Task: estimate the rev-vdW-DF2 result for Al(CH3)2 on Al/Co-terminated CoAl(110) in the presence of preadsorbed CO (6.6 × 10¹⁴ cm⁻²) (surface cell area 0.91 nm²).
Answer: longest Al-C bond length within the adsorbate 1.95 Å and C-H bond length within the adsorbate 1.10 Å